{"formula": "Y4GaN5", "sg": "#12", "xc": "PET-OMat-S (machine-learned potential)", "remark": "without LO-TO splitting", "highest zone-center phonon [cm-1]": 546}
{"formula": "SrGaB2O6", "sg": "#148", "xc": "PET-OMat-S (machine-learned potential)", "remark": "without LO-TO splitting", "highest zone-center phonon [cm-1]": 1175}
{"formula": "Ca4O3F2", "sg": "C2/m", "xc": "r2SCAN", "remark": "doubtful", "hole mass (harmonic mean over directions) [m_e]": 1.702}
{"formula": "ordered FrCs3Te1.5Se0.5", "sg": "#42", "xc": "PBEsol", "static dielectric constant": 6.5}
{"formula": "CoBiS", "sg": "Pmn21", "case": "+0.75% biaxial strain in the (010) plane", "xc": "r2SCAN-L", "density of states within about 0.2 eV of the Fermi level [states/eV per atom]": 0.335, "energy relative to the unstrained cell [meV/atom]": 0.847, "mean in-plane stress, positive in tension [GPa]": 1.286}
{"formula": "Y2O2Se", "sg": "#164", "case": "+3.6% equibiaxial strain in (0001), other strain components zero", "xc": "HSE06+BSE", "refractive index at 589 nm with excitons": 2.344}
{"formula": "NiMoF6", "sg": "#148", "xc": "r2SCAN+SOC", "largest spin moment on one atom [μB]": 1.738, "largest orbital moment on one atom, in size [μB]": 0.084}
{"formula": "Ga2B3As3Sb2", "sg": "#44", "case": "pressure: 16 GPa", "xc": "PET-MAD-S 1.6 (machine-learned potential)", "volume [Å³/atom]": 16.5}